amorphous In-Ga-Zn-O (In:Ga:Zn = 4:1:1), In atom (bonded to 6 O; 3.87 Å from the defect) at an O vacancy (charge 0; the missing O was bonded to 3 In; nearest metals In at 1.5 Å, In at 1.9 Å, In at 2.9 Å, In at 3.5 Å and In at 3.7 Å) by r2SCAN (remark: not checked against measurements; a learned potential made the glass; the structure isn't a minimum in HSE06; with the core hole its sign may differ) -> initial-state In 1s binding-energy shift (relative to its element's mean in the defect-free film) -0.31 eV, initial-state In 1s binding-energy shift (relative to the same atom without the defect) 0.03 eV
gaseous WCl, name: tungsten monochloride by binary-encounter-Bethe (BEB) theory on Hartree-Fock orbitals with an ωB97M-V threshold (remark: not checked against measurements; its ionization threshold is unsure; Hartree-Fock's electronic state may differ from DFT's) -> total electron-impact ionization cross section at 10 eV 0.374 Å², total electron-impact ionization cross section at 12 eV 1.14 Å², total electron-impact ionization cross section at 15 eV 2.77 Å², total electron-impact ionization cross section at 20 eV 5.09 Å², total electron-impact ionization cross section at 30 eV 7.63 Å², total electron-impact ionization cross section at 50 eV 9.21 Å²
amorphous InGaZnO$_{4}$ cooled from the melt at 270 K/ps, Zn atom (bonded to 5 O; 2.53 Å from the defect) at an O vacancy holding two H (charge +2; as one H on metal and a hydroxyl; the missing O was bonded to 2 In and 1 Ga; nearest metals Ga at 1.8 Å, In at 2.4 Å, Zn at 2.9 Å, In at 3.0 Å and In at 3.7 Å) by HSE06 on r²SCAN geometries (remark: such values missed their lab check; a learned potential made the glass) -> quadrupole coupling C_Q of ⁶⁷Zn 12.5 MHz
EtOH adsorbed on bare rutile TiO2(110), 0.87 intact molecules per nm² by ωB97M-V//r²SCAN+rVV10 (remark: depends on the slab's thickness) -> adsorption energy (negative if bound) -1.50 eV
zinc-blende Si$_{0.5}$Ge$_{0.5}$ (F-43m), substitutional S impurity at the Si site (SSi), chemically ordered alloy, total spin moment of 1 μ_B in the +1 charge state and 0 μ_B in the 0 charge state by HISS (remark: this method missed its lab check) -> transition level above valence band (+1/0) 1.04 eV, transition level below conduction band (+1/0) 0.31 eV
cubic carbon (Fd-3m), Shockley partial with its Burgers vector at 30° to the dislocation line, Burgers vector 1/6⟨112⟩, line along ⟨110⟩, glide plane (111), core structure: shuffle set, without the glide set's core column, dipole array with cores 12 Å apart by r2SCAN (remark: not checked against measurements) -> core energy (core radius b) 1.662 eV/Å, line energy (core, elastic and stacking fault parts) 2.776 eV/Å, prelogarithmic elastic factor 0.580 eV/Å, excess volume per unit length 2.4 Å³/Å
Ta in place of one W atom 5.1 Å below the Si-terminated tetragonal WSi2(112) surface by BEEF-vdW on rescaled rev-vdW-DF2 geometries (remark: the same calculation in rev-vdW-DF2 missed its lab check on pure metals) -> substitution energy (Ta taken from solid Ta, W returned to solid W) -0.06 eV
AlH(N(CH$_{3}$)$_{3}$)* dissociation to Al(N(CH$_{3}$)$_{3}$)* and H* on the W(110) surface by optB88-vdW//rev-vdW-DF2 (remark: this method puts whole depositions too far uphill) -> reaction energy (each species adsorbed separately) -0.15 eV
amorphous Ta2O5 with 4.7 OH per nm², inhibitor layer of aniline (bound by aniline + OH* → C6H6N* + H2O), 1.27 nm² cell by ωB97M-V//r²SCAN+rVV10 (remark: r2SCAN+rVV10 missed its lab check on layers' densities and losses; one patch of a glass that a learned potential made; the full layer is unfavourable at 200 °C and 100 Pa; the slab has a lower form) -> reaction energy per added molecule (from 3.1 to 3.9 per nm²) 0.26 eV
Ru(0001) slab carrying a complete H adlayer in the fcc hollows, reaction MoCl5 → MoCl4* + Cl*, A = 1.01 nm², P = 10 Pa by transition-state theory on r²SCAN+rVV10 (remark: this method missed its lab check on sticking probabilities; another reaction may be faster) -> log10 of the reverse rate constant in s⁻¹ (250 °C) 4.7
formation of [Al(C$_{3}$H$_{5}$O$_{3}$)(H$_{2}$O)$_{4}$]²⁺ and 2 H$_{2}$O from [Al(H$_{2}$O)$_{6}$]³⁺ and C$_{3}$H$_{5}$O$_{3}$⁻ in aqueous solution, ligand, in any protonation state: L-lactate by DLPNO-CCSD(T)/CBS//B3LYP-D4 plus ωB97M-V/SMD solvation with no outer waters (remark: the same calculation in ωB97M-V/SMD missed its lab check; the method's mean absolute error on like measurements is 9.5 log units) -> log10 of the binding constant at 25 °C 13.3
OH-terminated amorphous Al$_{2}$O$_{3}$ (7.2 OH nm⁻²), reaction O-H* + MoCl5 → O-MoCl4* + HCl at a full inhibitor layer of acetylacetone (enol) (bound by Hacac + OH* → C5H7O2* + H2O; 3.6 per nm²), A = 1.11 nm² per cell by r²SCAN+rVV10 (remark: not checked against measurements; a surface atom is drawn up, over an unknown barrier; one patch of a glass that a learned potential made; the slab has a lower form) -> reaction energy (from the separated reactants to the adsorbed products) -0.40 eV, reaction energy (from the separated reactants to the separated products) -0.13 eV
gas-phase dissociative ionization e⁻ + SiMe(vinyl) → SiMe⁺ + C2H3 + 2 e⁻ by r²SCAN-D4//ωB97X-D3(BJ) (remark: not checked against measurements) -> thermochemical threshold energy at 0 K 10.56 eV
gas-phase bond fission of SiHClI$_{2}$ yielding SiHClI + I by ωB97M-V//ωB97X-D3(BJ) (remark: not checked against measurements) -> bond dissociation energy at 0 K 3.02 eV
Si(110), with one F on each top Si atom, etch step (*Si)SiF3 → *SiF + SiF2(g) (SiF2 leaving; once the site has reacted with 2 F2), 1.25 nm² cell by r²SCAN+rVV10 (remark: its k-points omit Γ, so the gap may be too wide; may include the relief of strain in an etched pit) -> highest occupied level of the slab (after the step, with any gaseous product gone, relative to vacuum) -7.06 eV, lowest unoccupied level of the slab (after the step, with any gaseous product gone, relative to vacuum) -5.06 eV
SiO$_{2}$ on (001) silicon (model 2), Si atom (bonded to 1 F at 1.60 Å, 1 O at 1.64 Å and 2 Si at 2.35 to 2.37 Å; bonded to the added F; 2.7 Å into the Si from the interface) at a regular Si-Si bond with added 2 F (charge 0; 1.1 Å into the Si from the interface) in a stack by HSE06 (remark: one small model of the interface) -> intrinsic-atomic-orbital (IAO) charge of Si (ground state) 1.10 e
WH$_{2}$F + F⁺ + 2e⁻ channel in the electron ionization of gas-phase WH$_{2}$F$_{2}$ by r²SCAN-D4//ωB97X-D3(BJ) (remark: not checked against measurements; a ground state's spin is unsure) -> thermochemical threshold energy at 0 K 23.41 eV
isolated neutral N–Si diatomic system, lowest-energy electronic solution found, head-on encounter, energy as E$_{CM}$ by scalar-relativistic Hartree-Fock (remark: not checked against measurements) -> distance of closest approach (at 1000 eV) 0.3058 Å
chlorine-passivated germanium (111) surface, reaction AsH3(g) + Cl* → AsH2* + HCl(g) (exchange with a surface group; the two bonds swap partners) at a surface Ge atom, A = 1.25 nm² per surface cell by r²SCAN+rVV10 (remark: not checked against measurements) -> activation barrier (from the adsorbed state) 1.49 eV, transition-state energy (relative to the separated reactants) 1.39 eV, reverse barrier (from the adsorbed products) 1.63 eV, overall barrier (largest rise from any state to a later one, desorption included) 1.49 eV
(101) surface of α-cristobalite SiO$_{2}$ with a single-silanol density of 4.9 nm⁻², C atom (in C3H7Cl2Si; bonded to 2 H and 2 C) of the adsorbed product of the step O-H* + Si(nPr)Cl3 → O-Si(nPr)Cl2* + HCl, surface concentration Γ = 0.61 nm⁻² by r²SCAN on r²SCAN+rVV10 geometries (remark: the product may have lower forms) -> Bader charge of C (ground state) 0.05 e, Bader charge of C (with the core hole, counting its charge) -1.05 e, adsorbate's gain of Bader electrons with the core hole (which overstates the charge transfer) 0.06
third transition state in the aqueous cleavage of the Si-H bond of Si(SiH3)(PH2)(OH)-H (a cluster model of silicon with phosphorus) by OH⁻, 3 further explicit waters, etchant at 1 mol/L, associative path; at this point: H transfer by ωB97M-V/SMD//B3LYP-D4 -> intrinsic atomic orbital charge on the central Si 1.21 e, intrinsic atomic orbital charge on the leaving H -0.45 e
gaseous TaClBr⁻, triplet, anion of: bromochlorotantalum by ωB97M-V//ωB97X-D3(BJ) (remark: the singlet is spin-contaminated, so the true gap is probably about twice this; a ground state's spin is unsure) -> electronic energy of the singlet relative to the triplet 0.32 eV
wurtzite-type AlN with calcium substituted on 16.7% and zirconium on 16.7% of the cation sites, (0001) film, biaxial strain ε = +2%, one quasi-random cation arrangement in an Al$_{32}$Ca$_{8}$Zr$_{8}$N$_{48}$ cell by LDA (remark: the same calculation in HSE06 missed its lab check) -> computed band gap (counting any defect levels) 1.4 eV
an O vacancy with added H near the interface of amorphous Al2O3 on amorphous InGaZn4O7, 0.1 Å into the amorphous Al2O3 from interface 1 by HSE06 (remark: one site in one model; one charge is only metastable; the passivant doesn't stay bonded at the defect; a nearby site is lower; a lower state of another sort isn't counted; includes a wider rearrangement of the stack; its depth differs with its charge; this method missed its lab check) -> transition level above valence band of amorphous InGaZn4O7 (+3/+2) 3.79 eV